Computed values

| Compound | Symmetry | Theory | Largest thickness-shear coupling k² [%] | Maximum effective transverse piezoelectric coefficient e_31,f [C m⁻²] | (e_31,f²/ε)_max [GPa] |
|---|---|---|---|---|---|
| Sr2ZnAsP | #36 | r2SCAN+rVV10 and r2SCAN | 38.1 | 2.14 | 25.4 |
| Zr2Pd2InBi | #122 | DFT-r2SCAN | 0.0 | 0.04 | 0.01 |
| ScTaSi2O8 | #119 | DFT-r2SCAN | 1.7 | 0.58 | 2.9 |
| KCoP3O9 | #188 | r2SCAN+U and HSE06 | 0.1 | 0.06 | 0.08 |